{"formula": "Rb2PdICl3", "sg": "Amm2", "xc": "r²SCAN+rVV10", "E above hull [meV/atom]": 24, "cohesive energy [eV atom⁻¹]": 3.16, "ρ_calc [g cm⁻³]": 3.62, "formation energy per atom including spin-orbit coupling [eV atom⁻¹]": -1.517}
{"formula": "C12H34Cl2N4O2P2Pt", "sg": "P-1, triclinic", "xc": "r²SCAN+rVV10 shifted to the HSE06 gap", "RI (long-wavelength limit)": 1.69, "electronic part of the relative permittivity (εel)": 2.84, "refractive index at a wavelength of 589 nm": 1.71, "static electronic birefringence": 0.032, "birefringence at 589 nm": 0.031, "Abbe number (νd)": 42}
{"formula": "MnTi4N2", "sg": "Cmcm, orthorhombic", "xc": "r2SCAN", "mean Bader basin volume V_Bader of Ti [Å3]": 10.1, "mean Bader basin volume V_Bader of Mn [Å3]": 20.4, "mean Bader basin volume V_Bader of N [Å3]": 11.6}
{"formula": "HfCuTlSe3", "sg": "Cmcm, orthorhombic", "xc": "r2SCAN", "band gap pressure coefficient [meV/GPa]": 1.5, "calculated dE_g/d ln V [eV]": -0.06, "calculated hydrostatic deformation potential of the lowest direct gap (dE/d ln V) [eV]": -0.02, "modulus of hydrostatic compression [GPa]": 39.0}
{"formula": "Pt2RhRu", "sg": "I-4m2, tetragonal", "xc": "r2SCAN", "ε2^inter(0.5 eV)": 155, "ε2^inter(0.75 eV)": 209, "ε2^inter(1 eV)": 101, "ε2^inter(1.25 eV)": 61, "ε2^inter(1.5 eV)": 48, "ε2^inter(2 eV)": 32}
{"formula": "Sn2IF3", "sg": "Cmcm, orthorhombic", "xc": "r2SCAN", "stiffness coefficient c11 [GPa]": 68.9, "stiffness coefficient c12 [GPa]": 11.0, "stiffness coefficient c13 [GPa]": 11.4, "stiffness coefficient c22 [GPa]": 18.8, "stiffness coefficient c23 [GPa]": 14.0, "stiffness coefficient c33 [GPa]": 32.9}
{"formula": "Rh2Mg3La7", "sg": "Cm, monoclinic", "xc": "r2SCAN", "5d orbital population per La atom (occupied states)": 2.4, "DOS-weighted average of E − EF over occupied La 5d states [eV]": -1.39, "4f orbital population per La atom (occupied states)": 0.1, "DOS-weighted average of E − EF over occupied La 4f states [eV]": -1.45, "4d orbital population per Rh atom (occupied states)": 8.3, "DOS-weighted average of E − EF over occupied Rh 4d states [eV]": -2.68}
{"formula": "Zn5Pt", "sg": "Cmmm, orthorhombic", "xc": "r2SCAN", "density of states at the Fermi level [per eV per atom]": 0.24}
{"formula": "CdBaSbH", "sg": "P4/nmm, tetragonal", "xc": "r²SCAN+rVV10", "electron effective mass in the ab plane [mₑ]": 0.14, "electron effective mass along c [mₑ]": 1.0}
{"formula": "MnSrBaO4", "sg": "I4mm, tetragonal", "xc": "HSE06", "calculated band gap [eV]": 2.03}
{"formula": "YAgGe", "sg": "P-62m", "xc": "r2SCAN", "Vzz(Y) [×10²¹ V/m²]": 3.15, "EFG asymmetry parameter η at the Y site": 0.49, "Vzz(Ag) [×10²¹ V/m²]": -1.44, "EFG asymmetry parameter η at the Ag site": 0.18}
{"formula": "CuGd2CsSe3S", "sg": "Cmcm, orthorhombic", "case": "155Gd nuclear gamma resonance (NGR) spectrum", "xc": "r²SCAN+rVV10", "Gd isomer shift relative to the SmPd3 source [mm/s]": 0.56, "quadrupole coupling eQV_zz at the Gd site [mm/s]": 0.88, "Vzz(Gd) [×10²¹ V/m²]": 2.00, "EFG asymmetry parameter η at the Gd site": 0.65}
{"formula": "Rh2Ca3H", "sg": "C2/c, monoclinic", "xc": "r2SCAN", "Vzz(Rh) [×10²¹ V/m²]": -13.2, "EFG asymmetry parameter η at the Rh site": 0.30, "Vzz(H) [×10²¹ V/m²]": 1.01, "EFG asymmetry parameter η at the H site": 0.19, "modulus of the hydrogen nuclear quadrupole coupling e²Qq/h [MHz]": 0.070, "highest nuclear quadrupole resonance frequency of hydrogen [MHz]": 0.055}
{"formula": "RuNbSi", "sg": "Ima2, orthorhombic", "xc": "r2SCAN", "stiffness coefficient c11 [GPa]": 277, "stiffness coefficient c12 [GPa]": 203, "stiffness coefficient c13 [GPa]": 210, "stiffness coefficient c22 [GPa]": 376, "stiffness coefficient c23 [GPa]": 167, "stiffness coefficient c33 [GPa]": 396}
{"formula": "Fe2Hf4AsP", "sg": "Pm, monoclinic", "xc": "r2SCAN", "magnetic moment per atom [μ_B/atom]": 0.00}
{"formula": "PaNaKTe3", "sg": "P21/m, monoclinic", "xc": "r²SCAN+rVV10 shifted to the HSE06 gap", "589 nm refractive index along an indicatrix axis inclined at 36° to a": 2.43, "index of refraction at 42° to the b-axis for a wavelength of 589 nm": 2.64, "index of refraction at 48° to the b-axis for a wavelength of 589 nm": 2.69}
{"formula": "Ni3Rb2S4", "sg": "P63/mmc, hexagonal", "xc": "r2SCAN", "calculated direct gap Eg^dir [eV]": 1.18}
{"formula": "La2IrZn3Ge4", "sg": "P-4m2", "xc": "r2SCAN", "real part of the relative permittivity at 633 nm": -3.9, "Im(ε) at 633 nm": 23}
{"formula": "Au2La3Ge4", "sg": "C2/m, monoclinic", "xc": "r2SCAN", "reflectivity at 450 nm [%]": 44, "reflectivity at 550 nm [%]": 46, "reflectivity at 633 nm [%]": 48, "reflectivity at 650 nm [%]": 49}
{"formula": "CaNi3(P2O7)2", "sg": "P21/c", "xc": "r²SCAN+U shifted to the HSE06 gap", "direct absorption edge (α = 1 μm⁻¹) [eV]": 5.72, "calculated absorption edge offset above Eg [eV]": 0.16, "direct absorption edge (α = 10 μm⁻¹) [eV]": 6.65, "direct-transition absorption coefficient α(589 nm) [per μm]": 0.00, "maximum theoretical PV efficiency for a 0.5-micrometer-thick absorber (direct absorption only) [%]": 0.0}
{"formula": "CdLiFrSe2", "sg": "I-4m2, tetragonal", "xc": "r²SCAN+rVV10", "electron effective mass in the ab plane [mₑ]": 0.19, "electron effective mass along c [mₑ]": 0.21}
{"formula": "Mn2PbRbCl8", "sg": "P-3, trigonal", "xc": "r²SCAN+U+rVV10", "calculated direct gap Eg^dir [eV]": 0.28, "bandgap calculated with spin–orbit coupling (SOC) [eV]": 0.23}
{"formula": "InPt2Ge", "sg": "Pbcm, orthorhombic", "xc": "r2SCAN", "spectral width of the hyperbolic regime [eV]": 0.30, "mean imaginary dielectric constant ε₂ due to interband transitions at wavelengths of 800 to 2500 nm": 33}
{"formula": "C5H9LiO2", "sg": "P21/c, monoclinic", "xc": "r²SCAN+rVV10", "1s orbital population per H atom (occupied states)": 0.7, "mean energy of the filled hydrogen 1s states measured from the valence band edge [eV]": -3.90, "2p orbital population per C atom (occupied states)": 2.9, "mean energy of the filled carbon 2p states measured from the valence band edge [eV]": -3.73, "2p orbital population per O atom (occupied states)": 4.8, "mean energy of the filled oxygen 2p states measured from the valence band edge [eV]": -2.45}
{"formula": "Zn2O10Se2", "sg": "P21/c, monoclinic", "xc": "HSE06", "calculated direct gap Eg^dir [eV]": 4.97}
{"formula": "HgTlKS2", "sg": "P2/c, monoclinic", "xc": "r²SCAN with spin–orbit coupling", "spin splitting ΔEVB [meV]": 0.00, "α (VB spin splitting) [eV Å]": 0.00, "spin splitting ΔCB [meV]": 0.00, "CB spin-splitting coefficient α [eV Å]": 0.00}
{"formula": "B2TeO5", "sg": "C2/c, monoclinic", "xc": "r²SCAN+rVV10 shifted to the HSE06 gap", "direct absorption edge (α = 1 μm⁻¹) [eV]": 5.16, "calculated absorption edge offset above Eg [eV]": 0.16, "direct absorption edge (α = 10 μm⁻¹) [eV]": 5.25, "direct-transition absorption coefficient α(589 nm) [per μm]": 0.00, "maximum theoretical PV efficiency for a 0.5-micrometer-thick absorber (direct absorption only) [%]": 0.0}
{"formula": "CuHf2LaP4", "sg": "Cmcm, orthorhombic", "xc": "r2SCAN", "Vzz(La) [×10²¹ V/m²]": 9.21, "EFG asymmetry parameter η at the La site": 0.80, "modulus of the lanthanum nuclear quadrupole coupling e²Qq/h [MHz]": 45.9, "highest nuclear quadrupole resonance frequency of lanthanum [MHz]": 9.15, "Vzz(Hf) [×10²¹ V/m²]": -1.58, "EFG asymmetry parameter η at the Hf site": 0.53}
{"formula": "PtY6Se3S2", "sg": "C2/m, monoclinic", "xc": "r2SCAN", "Vzz(S) [×10²¹ V/m²]": -0.45, "EFG asymmetry parameter η at the S site": 0.86, "modulus of the sulfur nuclear quadrupole coupling e²Qq/h [MHz]": 0.754, "highest nuclear quadrupole resonance frequency of sulfur [MHz]": 0.421}
{"formula": "Al3Pd3Y2Ca", "sg": "Amm2, orthorhombic", "xc": "r2SCAN", "density of states at the Fermi level [per eV per atom]": 0.58}
{"formula": "Pt9Cr2Ge", "sg": "P4/mmm, tetragonal", "xc": "r2SCAN", "V/N [Å³/atom]": 14.9}
{"formula": "CuCa5O6", "sg": "C2/m, monoclinic", "xc": "r2SCAN", "E(VB) − E(VB−1) in the spin channel of the valence-band maximum [eV]": 0.43}